{"compound": "GeAl2HfO6", "space_group": "P4/mmm", "method": "PBE", "formation energy [eV per atom]": -2.38}
{"compound": "PbHg2S2Se", "space_group": "P3m1", "method": "PBE", "volume [Å³ per atom]": 31.3}
{"compound": "Ge5Si2C3", "space_group": "R3m", "system": "+1.2% shear strain between [0001] and [11-20]", "method": "PBE+D3(BJ)", "density of states within about 0.2 eV of the Fermi level [states/eV per atom]": 0.175}
{"compound": "CoPd3Fe2", "space_group": "Amm2", "method": "PBE", "computed band gap [eV]": 0.00}
{"compound": "MnZrO3", "space_group": "R-3", "method": "PBEsol", "volume [Å³ per atom]": 12.0}
{"compound": "ScIn2GaN4", "space_group": "P3m1", "system": "at 10 GPa", "method": "GW (G₀W₀@PBE)", "computed band gap [eV]": 1.71}
{"compound": "Ru3Ir", "space_group": "Pmm2", "system": "+4.5% biaxial strain in the (001) plane, other dimensions held", "method": "revTPSS", "computed band gap [eV]": 0.00}
{"compound": "Nb4VC5", "space_group": "R-3m", "method": "PBEsol", "volume [Å³ per atom]": 10.6}
{"compound": "MgCo6Ga6", "space_group": "P6/mmm", "method": "PET-OMat-S (machine-learned potential)", "shear modulus (Hill average) [GPa]": 39.52, "Young's modulus (Hill average) [GPa]": 107.1, "elastic constant C11 [GPa]": 179.0, "elastic constant C12 [GPa]": 132.2, "elastic constant C13 [GPa]": 66.06, "elastic constant C33 [GPa]": 216.9}
{"compound": "Nb3V3Ru2", "space_group": "R3m", "method": "PET-OMat-S (machine-learned potential)", "bulk modulus [GPa]": 210}
{"compound": "K2LiSbI6", "space_group": "Fm-3m", "method": "r2SCAN", "density [g/cm³]": 3.827, "mean distance to the nearest neighbour [Å]": 3.203, "lattice constant a [Å]": 11.89, "mean distance from the K site to its 12 nearest neighbours [Å]": 4.204}
{"compound": "Co2PdPt", "space_group": "P2_1/m", "method": "WC", "density of states within about 0.2 eV of the Fermi level [states/eV per atom]": 1.080, "spin polarisation near the Fermi level [%]": -66.99, "largest spin moment on one atom [μB]": 1.890}
{"compound": "ordered Ga0.5Al0.5Ru", "space_group": "Fm-3m", "method": "r2SCAN", "bulk modulus [GPa]": 225}
{"compound": "MnSiS3", "system": "atomically thin sheet", "method": "PBE", "remark": "doubtful: it includes the strain energy of another functional's geometry", "formation energy [eV per atom]": -0.43}
{"compound": "Lu2GaAlO6", "space_group": "Cm", "method": "PBE", "remark": "doubtful", "hole mass (harmonic mean over directions) [m_e]": 1.397}
{"compound": "Cd2SbBr", "space_group": "P3m1", "method": "PBEsol", "formation energy [eV per atom]": -0.25}
{"compound": "SrO2", "space_group": "Cmmm", "system": "at 4 GPa", "method": "GW (G₀W₀@PBE)", "computed smallest direct gap [eV]": 5.090}
{"compound": "Mg4ZnCdO6", "space_group": "Pm", "system": "(001) in-plane biaxial strain of -0.5%", "method": "r2SCAN", "volume [Å³ per atom]": 10.0}
{"compound": "ZrPt3Si4", "space_group": "Pm", "system": "(001) in-plane biaxial strain of +3%", "method": "PBEsol", "longest distance from Pt to its first shell of neighbours [Å]": 3.071, "strain normal to the (001) plane [%]": -4.057}
{"compound": "HfMo2Si2", "space_group": "I4/mmm", "method": "PBE", "formation energy [eV per atom]": -0.30}
{"compound": "Fe3Co2Ni2", "space_group": "Cm", "method": "PBE", "remark": "doubtful: it includes the strain energy of another functional's geometry", "formation energy [eV per atom]": 0.03}
{"compound": "MnNiTe2", "space_group": "P-3m1", "method": "r2SCAN", "remark": "doubtful: it includes the strain energy of another functional's geometry", "formation energy [eV per atom]": -0.26}
{"compound": "Ba2Bi2O5", "space_group": "P21/c", "system": "-2.4% biaxial strain in the (001) plane", "method": "r2SCAN", "mean in-plane stress, positive in tension [GPa]": -2.896}
{"compound": "Al4HfZrC5", "space_group": "R3m", "system": "(0001) in-plane biaxial strain of +2%", "method": "SevenNet-0 (machine-learned potential)", "energy relative to the unstrained cell [meV/atom]": 12.36, "mean in-plane stress, positive in tension [GPa]": 7.891}